Computed values

[DFT (PBEsol)] tetragonal intermetallic SrZn₂InGa (I4mm, #107): E_f = -0.3 eV/atom
[HSE06 hybrid DFT] trigonal CrTaSiC₃ (P3m1, #156): net spin moment = 0.5 μB/atom